First-principles data

## La,Al-codoped m-Hf<sub>0.5</sub>Zr<sub>0.5</sub>O<sub>2</sub> (P21/c), 6.25% La and 6.25% Al per cation site, compensating V_O on 3.12% of O sites, stress-free, Hf<sub>14</sub>Zr<sub>14</sub>La<sub>2</sub>Al<sub>2</sub>O<sub>62</sub> SQS supercell, one configuration
r²SCAN+rVV10 results
⟨Z*⟩ of La: 4.23 e
⟨Z*⟩ of Hf: 5.10 e
⟨Z*⟩ of Zr: 5.20 e
⟨Z*⟩ of Al: 3.32 e
⟨Z*⟩ of O: -2.57 e

## polar orthorhombic (Pca21) ZrO<sub>2</sub> with La on 6.25% of the cation sites and Ta on 6.25% of the cation sites, stress-free, Zr<sub>28</sub>La<sub>2</sub>Ta<sub>2</sub>O<sub>64</sub> SQS supercell, one configuration
r²SCAN+rVV10 results
⟨Z*⟩ of La: 4.36 e
⟨Z*⟩ of Zr: 5.39 e
⟨Z*⟩ of Ta: 6.29 e
⟨Z*⟩ of O: -2.69 e

## polar orthorhombic (Pca21) Hf0.5Zr0.5O2 with La on 6.25% of the cation sites and compensating vacancies on 1.56% of the O sites, (001) film at +2% biaxial strain, one quasi-random Hf15Zr15La2O63 cell
r²SCAN+rVV10 results
⟨Z*⟩ of La: 4.27 e
⟨Z*⟩ of Hf: 5.23 e
⟨Z*⟩ of Zr: 5.28 e
⟨Z*⟩ of O: -2.64 e

## Hf<sub>0.5</sub>Zr<sub>0.5</sub>O<sub>2</sub> with the monoclinic P21/c structure, La acceptors on 6.25% of the cation sublattice, O-site vacancies (1.56%) providing charge compensation, stress-free, Hf<sub>15</sub>Zr<sub>15</sub>La<sub>2</sub>O<sub>63</sub> SQS supercell, one configuration
r²SCAN+rVV10 results
⟨Z*⟩ of La: 4.32 e
⟨Z*⟩ of Hf: 5.16 e
⟨Z*⟩ of Zr: 5.23 e
⟨Z*⟩ of O: -2.61 e

## La-doped tetragonal (P42/nmc) ZrO<sub>2</sub> with La on 18.8% of cation sites and compensating vacancies on 4.69% of O sites, stress-free, Zr<sub>26</sub>La<sub>6</sub>O<sub>61</sub> SQS supercell, one configuration
r²SCAN+rVV10 results
remark: the tetragonal cell is distorted, and is tetragonal only on average; nearer to cubic than to tetragonal
⟨Z*⟩ of La: 4.24 e
⟨Z*⟩ of Zr: 5.38 e
⟨Z*⟩ of O: -2.71 e

## La,Ga-codoped m-ZrO<sub>2</sub> (P21/c), 3.12% La and 3.12% Ga per cation site, compensating V_O on 1.56% of O sites, stress-free, Zr<sub>30</sub>LaGaO<sub>63</sub> SQS supercell, one configuration
r²SCAN+rVV10 results
⟨Z*⟩ of La: 4.36 e
⟨Z*⟩ of Zr: 5.27 e
⟨Z*⟩ of Ga: 3.71 e
⟨Z*⟩ of O: -2.64 e

## tetragonal (P42/nmc) Hf0.5Zr0.5O2 with La on 6.25% of the cation sites, compensating vacancies on 1.56% of the O sites and uncompensated vacancies on 1.56% of the O sites, stress-free, one quasi-random Hf15Zr15La2O62 cell
r²SCAN+rVV10 results
remark: the tetragonal cell is distorted, and is tetragonal only on average; the cell is held, and may deform if free
⟨Z*⟩ of La: 4.32 e
⟨Z*⟩ of Hf: 5.31 e
⟨Z*⟩ of Zr: 5.21 e
⟨Z*⟩ of O: -2.68 e

## polar orthorhombic (Pca21) HfO2 with La on 12.5% of the cation sites and Ta on 12.5% of the cation sites, stress-free, one quasi-random Hf24La4Ta4O64 cell
r²SCAN+rVV10 results
remark: the polar phase is strongly distorted
⟨Z*⟩ of La: 4.28 e
⟨Z*⟩ of Hf: 5.26 e
⟨Z*⟩ of Ta: 6.13 e
⟨Z*⟩ of O: -2.62 e

## (La, Nb) co-doped monoclinic HfO<sub>2</sub> (P21/c) with 6.25% La and 6.25% Nb on the cation sites, in-plane cell vectors of the polar phase's (001) plane scaled by 0% biaxial strain, own orientation of lowest energy, one special quasi-random Hf<sub>28</sub>La<sub>2</sub>Nb<sub>2</sub>O<sub>64</sub> cell
r²SCAN+rVV10 results
⟨Z*⟩ of La: 4.33 e
⟨Z*⟩ of Hf: 5.18 e
⟨Z*⟩ of Nb: 6.19 e
⟨Z*⟩ of O: -2.59 e

## Hf<sub>0.75</sub>Zr<sub>0.25</sub>O<sub>2</sub> with the monoclinic P21/c structure, La acceptors on 6.25% of the cation sublattice, O-site vacancies (1.56%) providing charge compensation, stress-free, Hf<sub>23</sub>Zr<sub>7</sub>La<sub>2</sub>O<sub>63</sub> SQS supercell, one configuration
r²SCAN+rVV10 results
⟨Z*⟩ of La: 4.30 e
⟨Z*⟩ of Hf: 5.14 e
⟨Z*⟩ of Zr: 5.19 e
⟨Z*⟩ of O: -2.59 e

## tetragonal (P42/nmc) ZrO2 with La on 12.5% of the cation sites, Ce on 6.25% of the cation sites and compensating vacancies on 3.12% of the O sites, stress-free, one quasi-random Zr26La4Ce2O62 cell
r²SCAN+rVV10 results
remark: the tetragonal cell is distorted, and is tetragonal only on average
⟨Z*⟩ of La: 4.25 e
⟨Z*⟩ of Zr: 5.43 e
⟨Z*⟩ of Ce: 5.35 e
⟨Z*⟩ of O: -2.73 e

## tetragonal (P42/nmc) HfO<sub>2</sub> co-doped with La on 3.12% and Sc on 3.12% of the cation sites, with compensating vacancies on 1.56% of the O sites, stress-free, Hf<sub>30</sub>LaScO<sub>63</sub> SQS supercell, one configuration
r²SCAN+rVV10 results
remark: the tetragonal cell is distorted, and is tetragonal only on average
⟨Z*⟩ of La: 4.21 e
⟨Z*⟩ of Hf: 5.21 e
⟨Z*⟩ of Sc: 4.08 e
⟨Z*⟩ of O: -2.61 e